Simulation summary

VMnCoS$_{4}$ (Cm) / GGA-PBEsol / mass density 5.219 g cm⁻³ / ⟨d$_{NN}$⟩ 2.241 angstrom / unit cell dimension a 11.58 angstrom / unit-cell edge length b 3.155 angstrom / c-axis length 5.634 angstrom / conventional unit cell angle β 115.0 degrees
AlSe (P6$_{3}$mc), ultrathin sheet, 4 layers / r²SCAN+D3(BJ) / cleavage energy 0.25 J m-2
L12 PbPt$_{3}$ / r²SCAN / unit cell dimension a 4.098 angstrom / mass density 19.12 g cm⁻³ / ⟨d$_{NN}$⟩ 2.898 angstrom / mean bond length at the Pb site for 12-fold coordination 2.898 angstrom; vs expt.: a = 4.04 Å (L1_2 (AuCu3 type))
Al$_{4}$Cu$_{3}$ (R3m), (11$\bar{2}$0) slab, 6.8 Å film / HSE (remark: doubtful: it includes the strain energy of another functional's geometry) / surface energy 1.11 J m-2
AuAsTe (C2/m), (100) slab, 5.7 Å film / HSE / calculated band gap E$_{g}$ 1.53 eV
Ge6C (C2/m), As substituting for Ge (site 5 of 6), 1 in 24 / HSE / DOS within ~0.4 eV of E$_{F}$ 0.086 states/eV per atom
In6P5As (Pm) / r²SCAN / unit cell dimension a 7.276 angstrom / unit-cell edge length b 4.201 angstrom / c-axis length 10.28 angstrom
Pt$_{4}$Rh$_{4}$Ru, (100)-oriented film, about 8 Å thick (on the ordered crystal's own axes), with Ni for the outermost Pt / HISS / work function 4.14 eV
V$_{2}$Se$_{3}$ (P$\bar{1}$), (100) slab, 12.3 Å film / r²SCAN (remark: not the ground state) / DOS within ~0.2 eV of E$_{F}$ 0.311 states/eV per atom / spin polarisation of the electronic states near the Fermi level 100 % / highest spin moment of any atom 2.181 Bohr magnetons
ZnMg$_{4}$Sr$_{5}$ (P4/mmm), (101) slab, 8.0 Å film / BEEF-vdW (remark: doubtful: it includes the strain energy of another functional's geometry) / surface energy 0.57 J m-2
SnZnMgO$_{4}$ (Cm) / revM11 / calculated largest E$_{g}$ near the Fermi energy 7.871 eV / calculated energy separation between the highest filled and lowest empty states 7.871 eV
NbFeIr2 (P4/mmm), neutral Fe-on-Ir antisite, 32-atom cell / r²SCAN / DOS within ~0.4 eV of E$_{F}$ 0.636 states/eV per atom / spin polarisation of the electronic states near the Fermi level -36.59 % / total spin magnetic moment of the cell 22.18 Bohr magnetons / highest spin moment of any atom 2.843 Bohr magnetons
inverse trirutile WCr$_{2}$O$_{6}$ / HSEsol (remark: not the ground state) / calculated largest E$_{g}$ near the Fermi energy 2.144 eV / calculated energy separation between the highest filled and lowest empty states 2.144 eV / highest spin moment of any atom 2.862 Bohr magnetons; vs expt.: ordered moment = 2.14 μB (for Cr, 4.2 K)
CaRuO3 (Pnma), (001) surface, 7.9 Å film / HSEsol (remark: doubtful) / work function 4.43 eV
Fe$_{5}$HfB$_{2}$ (Immm), V$_{B}$ (q = 0), 24-atom cell / GGA-PBEsol / DOS within ~0.4 eV of E$_{F}$ 0.756 states/eV per atom / spin polarisation of the electronic states near the Fermi level -13.95 % / total spin magnetic moment of the cell 26.77 Bohr magnetons / highest spin moment of any atom 2.084 Bohr magnetons
Zn$_{2}$AuMg (I4/mmm), (100) slab, 10.1 Å film / GGA-PBEsol / DOS within ~0.2 eV of E$_{F}$ 0.345 states/eV per atom
Ba2YS3, (010) film, about 13 Å thick (on the ordered crystal's own axes), with Te for the outermost S / rev-vdW-DF2 / DOS within ~0.2 eV of E$_{F}$ 0.381 states/eV per atom
ZrS$_{2}$ (P2$_{1}$/m), (100) slab, 4.8 Å film / r²SCAN / calculated band gap E$_{g}$ 1.25 eV; vs expt.: ZrS2 (P-3m1): band gap = 1.68 eV (n-type)
InMgSiN$_{3}$ (Cc), Al$_{Si}$, 1 in 8 / r²SCAN / calculated largest E$_{g}$ near the Fermi energy 2.468 eV / calculated energy separation between the highest filled and lowest empty states 0.000 eV
GdPtP (P-6m2), (11-20) surface, 4.1 Å film / r²SCAN / work function 3.83 eV
ZrOsFeSn (P-43m) / GGA-PBEsol / V/N 15.7 Å3/atom
Ga$_{2}$BaTe$_{4}$ (Cccm) / r²SCAN / formation energy -0.95 eV/atom
Sn$_{3}$Hf$_{5}$ (P6$_{3}$/mcm) / r²SCAN+rVV10 / DOS within ~0.4 eV of E$_{F}$ 0.542 states/eV per atom
Zr$_{3}$GeSi (C2/m) / r²SCAN / unit cell dimension a 10.11 angstrom / unit-cell edge length b 10.14 angstrom / c-axis length 3.730 angstrom
MnSc$_{6}$As$_{2}$ (P$\bar{6}$2m), (10$\bar{1}$0) slab, 6.2 Å film / HSE (remark: doubtful: it includes the strain energy of another functional's geometry) / surface energy 1.10 J m-2
Hf4S5Se2Te (Cm), O substituting for S (site 2 of 5), 1 in 20 / r²SCAN+rVV10 (remark: doubtful: the average over energy may be far from the value at the Fermi level itself, and can even change the other way) / DOS within ~0.4 eV of E$_{F}$ 0.129 states/eV per atom
Ca2Au2AsSb (P3m1), (11-20) surface, 4.5 Å film / SevenNet-0 (machine-learned potential) / surface energy 0.48 J m-2
Zn$_{5}$Pd (Cmmm), (010) slab, 5.8 Å film / HSE / work function 4.29 eV
Al$_{2}$ZrSi (I4/mmm), (100) slab, 9.6 Å film / PET-OMat-S (machine-learned potential) / surface energy 1.51 J m-2
Pt$_{6}$Y$_{2}$P (R$\bar{3}$m), (0001) slab, 17.0 Å film / HSE03 / DOS within ~0.2 eV of E$_{F}$ 0.271 states/eV per atom
Al$_{4}$Ga$_{3}$N$_{7}$ (R$\bar{3}$m), In$_{Ga}$ (site 1 of 2), 11.1% In / TASK / calculated largest E$_{g}$ near the Fermi energy 4.175 eV / calculated energy separation between the highest filled and lowest empty states 4.175 eV
Ga$_{2}$Ba$_{3}$Si$_{2}$ (Immm) / r²SCAN / unit cell dimension a 4.266 angstrom / unit-cell edge length b 5.078 angstrom / c-axis length 19.77 angstrom